Computed values

ordered LaW2Si0.5Ge1.5C (I4mm), +1.6% strain applied along the [110] axis by rev-vdW-DF2 -> calculated band gap Eg 0.0 eV
Ga4NAs3 (Amm2), on the lattice of Al4NAs3 by r²SCAN -> D(E) averaged from about 0.2 eV below to about 0.2 eV above EF 0.097 states/eV per atom
HfRuCoAl (F-43m) by RPA@PBEsol (remark: doubtful: it includes the strain energy of another functional's geometry) -> enthalpy of formation -0.7 eV per atom
ordered Mg0.75Hg0.25Te (P-43m), under 2 GPa by PET-OMat-S (machine-learned potential) (remark: without LO-TO splitting) -> highest-frequency Γ mode without LO–TO splitting 272 cm^-1
wurtzite cadmium selenide (P63mc), under biaxial strain of -1.5% in the (0001) plane, other dimensions fixed by r²SCAN0 -> calculated lowest direct bandgap 2.665 eV [measured: unstrained CdSe (hexagonal, P63mc): band gap 1.74 eV]
ordered Mg0.25Cd0.75Se0.25Te0.75 (Amm2) by LC-ωPBE -> calculated band gap Eg 6.1 eV
Pt2Ni2GeSi (P4mm) by PBEsol -> product of resistivity and electron mean free path in the ab plane 26.42 10⁻¹⁶ Ω m², (ρλ)_c 35.78 10⁻¹⁶ Ω m², Poisson's ratio (Hill) 0.374, longitudinal sound speed in the polycrystalline material 4.826 km/s, transverse acoustic velocity vT in polycrystalline form 2.167 km/s, Debye temperature ΘD from the average sound velocity 309.7 K
CoCuSn2 (P-3m1) by PBEsol (remark: without LO-TO splitting) -> highest-frequency Γ mode without LO–TO splitting 249 cm^-1
BaZnGa2Si (I-4m2) by SevenNet-0 (machine-learned potential) (remark: without LO-TO splitting) -> highest-frequency Γ mode without LO–TO splitting 173 cm^-1
MgYGaSn (Pmmm) by PBEsol -> minimum optical phonon frequency ω_min at the Γ point (imaginary modes negative) 88.84 cm^-1, λ 0.434, electronic MFP λe (T = 300 K) 8.905 nm
MgPSe3 (R-3) by r²SCAN+rVV10 -> enthalpy of formation -0.7 eV per atom
Rh7In (Fm-3m) by vdW-DF-cx -> D(E) averaged from about 0.2 eV below to about 0.2 eV above EF 1.076 states/eV per atom
RbVCl3 (P63/mmc) by WC (remark: not the ground state) -> largest local magnetic moment (spin contribution) 1.879 μB [measured: ordered moment 2.3 μB (for V, extrapolated to 0 K)]
Si3C (P63mc), on the lattice of Ge3C by HSE06 -> calculated band gap Eg 0.0 eV
SrPb5Te6 (C2/m), (010)-plane biaxial strain: +3% by r²SCAN -> lattice parameter a 8.291 Å, cell parameter along the b axis 13.65 Å, c 8.287 Å, calculated density 7.095 g/cm³, ⟨dNN⟩ 3.276 Å, shortest Sr–neighbor distance in the first coordination shell 3.339 Å
ordered SrS0.5Se0.5 (R3m) by PBEsol -> energy difference ΔE with respect to the P4/mmm phase 75.38 meV/atom